{"formula": "ordered In₀.₅Al₀.₅Sb", "sg": "R3m", "case": "in the GaAlSb₂ lattice", "xc": "LDA", "incompressibility [GPa]": 77}